DFT results

At the r2SCAN meta-GGA level, tetragonal V2AuAl (space group I4/mmm) shows an elastic modulus C33 of 310.7 GPa, an elastic modulus C44 of 119.5 GPa and a Poisson's ratio νH in the Hill approximation of 0.360.
According to DFT (PBEsol), tetragonal Ba5CuZn4 (space group P4/mmm) has an elastic modulus C33 of 39.59 GPa, an elastic modulus C44 of 17.79 GPa, a Poisson's ratio νH in the Hill approximation of 0.257, an aggregate compressional wave velocity VP of 2.868 km s⁻¹, a transverse wave speed cT in a polycrystalline solid of 1.641 km s⁻¹ and a θD^el of 172.8 K.
According to DFT (PBEsol), Ir2PbGa2 (space group P63/mmc) has an elastic modulus C33 of 208.5 GPa, an elastic modulus C44 of 67.04 GPa, a Poisson's ratio νH in the Hill approximation of 0.381, an aggregate compressional wave velocity VP of 3.702 km s⁻¹, a transverse wave speed cT in a polycrystalline solid of 1.625 km s⁻¹ and a θD^el of 206.9 K.
At the DFT (PBEsol) level, tetragonal TaNi2Al5 (space group I4/mmm) shows an elastic modulus C33 of 234.9 GPa, an elastic modulus C44 of 110.4 GPa, a Poisson's ratio νH in the Hill approximation of 0.247, an aggregate compressional wave velocity VP of 6.433 km s⁻¹, a transverse wave speed cT in a polycrystalline solid of 3.728 km s⁻¹ and a θD^el of 514.9 K.
According to DFT (PBEsol), tetragonal In2GaAl2Sb5 (space group I-4m2) has an elastic modulus C33 of 70.68 GPa, an elastic modulus C44 of 32.05 GPa, a Poisson's ratio νH in the Hill approximation of 0.278, a Vickers hardness HV from an empirical formula of 3.835 GPa, an aggregate compressional wave velocity VP of 4.015 km s⁻¹ and a transverse wave speed cT in a polycrystalline solid of 2.228 km s⁻¹.
At the r2SCAN meta-GGA level, tetragonal CuAl3As2Te2 (space group P-4m2) shows an elastic modulus C33 of 96.08 GPa, an elastic modulus C44 of 41.28 GPa, a Poisson's ratio νH in the Hill approximation of 0.282, an aggregate compressional wave velocity VP of 4.934 km s⁻¹, a transverse wave speed cT in a polycrystalline solid of 2.718 km s⁻¹ and a θD^el of 308.3 K.
According to DFT (PBEsol), tetragonal KCuH3 (space group I4/mmm) (cell parameters taken from KAuH3) has an elastic modulus C33 of 23.13 GPa, an elastic modulus C44 of 15.42 GPa, a Poisson's ratio νH in the Hill approximation of 0.068, an aggregate compressional wave velocity VP of 2.764 km s⁻¹, a transverse wave speed cT in a polycrystalline solid of 1.882 km s⁻¹ and a θD^el of 257.0 K.
According to DFT (PBEsol), rhombohedral Sc4CoPd2Zn (space group R-3m) has an elastic modulus C33 of 176.9 GPa, an elastic modulus C44 of 43.11 GPa, a Poisson's ratio νH in the Hill approximation of 0.332, an aggregate compressional wave velocity VP of 5.186 km s⁻¹, a transverse wave speed cT in a polycrystalline solid of 2.604 km s⁻¹ and a θD^el of 338.9 K.
At the DFT (PBEsol) level, RuCu3Al4 (space group P4/mmm) shows an elastic modulus C33 of 183.4 GPa, an elastic modulus C44 of 107.8 GPa, a Poisson's ratio νH in the Hill approximation of 0.334, an aggregate compressional wave velocity VP of 5.973 km s⁻¹, a transverse wave speed cT in a polycrystalline solid of 2.983 km s⁻¹ and a θD^el of 424.6 K.
According to DFT (PBEsol), tetragonal calcium wolframate (CaWO4) (space group I4_1/a) has an elastic modulus C33 of 128.7 GPa, an elastic modulus C44 of 27.97 GPa, a Poisson's ratio νH in the Hill approximation of 0.342, an aggregate compressional wave velocity VP of 4.395 km s⁻¹, a transverse wave speed cT in a polycrystalline solid of 2.151 km s⁻¹ and a θD^el of 307.2 K. Experiment gives it a C33 of 130.18 GPa (single crystal), a C44 of 34 GPa (single crystal, 293 K), a Poisson's ratio of 0.299 (tetragonal, 293 K, Hill average of measured adiabatic single-crystal elastic constants), a longitudinal speed of sound of 4.553 km/s (tetragonal, 295 K, Hill average of single-crystal elastic constants), a transverse speed of sound of 2.466 km/s (tetragonal, 293 K, Hill average of single-crystal elastic constants) and a Debye temperature of 349.5 K (tetragonal, 293 K, from elastic constants, Hill average of measured adiabatic single-crystal elastic constants).
At the DFT (PBEsol) level, hexagonal lutetium polonide (LuPo) (space group P6_3/mmc) shows an elastic modulus C33 of 94.57 GPa, an elastic modulus C44 of 32.56 GPa, a Poisson's ratio νH in the Hill approximation of 0.298, an aggregate compressional wave velocity VP of 2.924 km s⁻¹, a transverse wave speed cT in a polycrystalline solid of 1.570 km s⁻¹ and a θD^el of 169.4 K.
According to DFT (PBEsol), Ni12SnSi3 (space group P4/mmm) has an elastic modulus C33 of 326.1 GPa, an elastic modulus C44 of 131.7 GPa, a Poisson's ratio νH in the Hill approximation of 0.296, an aggregate compressional wave velocity VP of 6.512 km s⁻¹, a transverse wave speed cT in a polycrystalline solid of 3.505 km s⁻¹ and a θD^el of 525.6 K.
At the DFT (PBEsol) level, V2MoGe2 (space group P4/mbm) shows an elastic modulus C33 of 247.0 GPa, an elastic modulus C44 of 120.6 GPa, a Poisson's ratio νH in the Hill approximation of 0.299, an aggregate compressional wave velocity VP of 6.256 km s⁻¹, a transverse wave speed cT in a polycrystalline solid of 3.350 km s⁻¹ and a θD^el of 461.0 K.
At the HSE06 hybrid DFT level, hexagonal Mo3GaC2 (space group P6_3/mmc) shows an elastic modulus C33 of 375.6 GPa, an elastic modulus C44 of 126.2 GPa, a Poisson's ratio νH in the Hill approximation of 0.280, an aggregate compressional wave velocity VP of 6.901 km s⁻¹, a transverse wave speed cT in a polycrystalline solid of 3.814 km s⁻¹ and a θD^el of 549.9 K.
At the DFT (PBEsol) level, tetragonal lanthanum monobismuthide (LaBi) (space group P4/mmm) shows an elastic modulus C33 of 101.3 GPa, an elastic modulus C44 of 1.98 GPa and a Poisson's ratio νH in the Hill approximation of 0.386.
According to DFT (PBEsol), tetragonal B2PSb (space group I-42d) (cell parameters taken from B2PAs) has an elastic modulus C33 of 357.6 GPa, an elastic modulus C44 of 171.6 GPa, a Poisson's ratio νH in the Hill approximation of 0.246, an aggregate compressional wave velocity VP of 8.400 km s⁻¹, a transverse wave speed cT in a polycrystalline solid of 4.872 km s⁻¹ and a θD^el of 693.0 K.
According to r2SCAN meta-GGA, tetragonal CsBe4Sb3 (space group P4/mmm) has an elastic modulus C33 of 55.02 GPa, an elastic modulus C44 of 23.17 GPa, a Poisson's ratio νH in the Hill approximation of 0.256, an aggregate compressional wave velocity VP of 3.745 km s⁻¹, a transverse wave speed cT in a polycrystalline solid of 2.144 km s⁻¹ and a θD^el of 247.3 K.
At the DFT (PBEsol) level, tetragonal IrPtNi2Al4 (space group I4mm) shows an elastic modulus C33 of 219.8 GPa, an elastic modulus C44 of 115.8 GPa, a Poisson's ratio νH in the Hill approximation of 0.357, an aggregate compressional wave velocity VP of 5.301 km s⁻¹, a transverse wave speed cT in a polycrystalline solid of 2.499 km s⁻¹ and a θD^el of 356.6 K.
At the DFT (PBEsol) level, tetragonal TaW2Mo3 (space group I4/mmm) shows an elastic modulus C33 of 495.8 GPa, an elastic modulus C44 of 113.4 GPa, a Poisson's ratio νH in the Hill approximation of 0.299, an aggregate compressional wave velocity VP of 5.589 km s⁻¹, a transverse wave speed cT in a polycrystalline solid of 2.992 km s⁻¹ and a θD^el of 396.8 K.
According to r2SCAN meta-GGA, hexagonal Ti2Te (space group P6_3/mmc) has an elastic modulus C33 of 218.7 GPa, an elastic modulus C44 of 76.08 GPa, a Poisson's ratio νH in the Hill approximation of 0.255, an aggregate compressional wave velocity VP of 5.342 km s⁻¹, a transverse wave speed cT in a polycrystalline solid of 3.064 km s⁻¹ and a θD^el of 372.2 K.
According to r2SCAN meta-GGA, rhombohedral SrPtBr6 (space group R-3) (cell parameters taken from SrNiBr6) has an elastic modulus C33 of 53.05 GPa, an elastic modulus C44 of 14.56 GPa, a Poisson's ratio νH in the Hill approximation of 0.348, an aggregate compressional wave velocity VP of 3.101 km s⁻¹, a transverse wave speed cT in a polycrystalline solid of 1.496 km s⁻¹ and a θD^el of 162.6 K.
According to DFT-LDA, tetragonal Ta2Pd2AlIn (space group P-4m2) has an elastic modulus C33 of 248.3 GPa, an elastic modulus C44 of 81.12 GPa, a Poisson's ratio νH in the Hill approximation of 0.319, an aggregate compressional wave velocity VP of 4.953 km s⁻¹, a transverse wave speed cT in a polycrystalline solid of 2.556 km s⁻¹ and a θD^el of 323.8 K.
According to DFT (PBEsol), hexagonal Y2CN2O2 (space group P6_3/mmc) has an elastic modulus C33 of 245.4 GPa, an elastic modulus C44 of 9.91 GPa and a Poisson's ratio νH in the Hill approximation of 0.397.
At the DFT (PBEsol) level, hexagonal Pd5Pt (space group P-62m) (cell parameters taken from Pd5Ni) shows an elastic modulus C33 of 403.3 GPa, an elastic modulus C44 of 48.31 GPa, a Poisson's ratio νH in the Hill approximation of 0.402, an aggregate compressional wave velocity VP of 4.929 km s⁻¹, a transverse wave speed cT in a polycrystalline solid of 1.992 km s⁻¹ and a θD^el of 278.3 K.
At the r2SCAN meta-GGA level, tetragonal Ti6RuRh (space group I4/mmm) shows an elastic modulus C33 of 202.8 GPa, an elastic modulus C44 of 79.05 GPa, a Poisson's ratio νH in the Hill approximation of 0.300, an aggregate compressional wave velocity VP of 6.141 km s⁻¹, a transverse wave speed cT in a polycrystalline solid of 3.281 km s⁻¹ and a θD^el of 435.3 K.
At the DFT (PBEsol) level, rhombohedral NaScTe2 (space group R-3m) shows an elastic modulus C33 of 51.36 GPa, an elastic modulus C44 of 20.23 GPa, a Poisson's ratio νH in the Hill approximation of 0.252, an aggregate compressional wave velocity VP of 3.639 km s⁻¹, a transverse wave speed cT in a polycrystalline solid of 2.095 km s⁻¹ and a θD^el of 228.2 K.
According to HSE06 hybrid DFT, rhombohedral Zr6CBi (space group R-3) (cell parameters taken from Zr6CSb) has an elastic modulus C33 of 209.7 GPa, an elastic modulus C44 of 62.36 GPa, a Poisson's ratio νH in the Hill approximation of 0.275, an aggregate compressional wave velocity VP of 5.212 km s⁻¹, a transverse wave speed cT in a polycrystalline solid of 2.902 km s⁻¹ and a θD^el of 349.6 K.
According to DFT (PBEsol), hexagonal calcium monoselenide (CaSe) (space group P6_3/mmc) has an elastic modulus C33 of 117.6 GPa, an elastic modulus C44 of 34.12 GPa, a Poisson's ratio νH in the Hill approximation of 0.239, an aggregate compressional wave velocity VP of 4.964 km s⁻¹, a transverse wave speed cT in a polycrystalline solid of 2.907 km s⁻¹ and a θD^el of 325.1 K.
According to r2SCAN meta-GGA, tetragonal Ba5Sb2OSe (space group P4/mmm) has an elastic modulus C33 of 68.77 GPa, an elastic modulus C44 of 18.79 GPa, a Poisson's ratio νH in the Hill approximation of 0.251, an aggregate compressional wave velocity VP of 3.606 km s⁻¹, a transverse wave speed cT in a polycrystalline solid of 2.080 km s⁻¹ and a θD^el of 205.7 K.
At the DFT (PBEsol) level, ZnAlSbSe (space group R3m) (on the lattice of CdAlSbSe) shows an elastic modulus C33 of 83.23 GPa, a Poisson's ratio νH in the Hill approximation of 0.210, an aggregate compressional wave velocity VP of 3.990 km s⁻¹, a transverse wave speed cT in a polycrystalline solid of 2.417 km s⁻¹ and a θD^el of 260.1 K.
According to r²SCAN+rVV10, rhombohedral ordered PbS0.5Se0.5 (space group R3m) has an elastic modulus C33 of 50.88 GPa, an elastic modulus C44 of 16.17 GPa and a Poisson's ratio νH in the Hill approximation of 0.322.
According to DFT (PBEsol), SrAg2Ga3 (space group P6/mmm) has an elastic modulus C33 of 157.7 GPa, an elastic modulus C44 of 36.07 GPa, a Poisson's ratio νH in the Hill approximation of 0.278, an aggregate compressional wave velocity VP of 4.031 km s⁻¹, a transverse wave speed cT in a polycrystalline solid of 2.237 km s⁻¹ and a θD^el of 275.0 K.